Calculated properties

Si(111):H, reaction Si3H8(g) + H* → Si2H5* + SiH4(g) (exchange with a surface group; the molecule's Si atom gives one of its own H atoms to the leaving group, and takes the surface's) at a surface Si atom, lateral cell size 1.15 nm²
functional: HSE06-D3(BJ)//r2SCAN+rVV10 with a CCSD(T) cluster correction
remark: not checked against measurements
ΔE_ads of the pre-reaction complex (negative when bound): -0.43 eV
reaction energy with reactants and products at infinite separation: -0.52 eV
E(adsorbed products before desorption) − E(separated reactants): -0.75 eV
desorption energy E_des of the gaseous product: 0.22 eV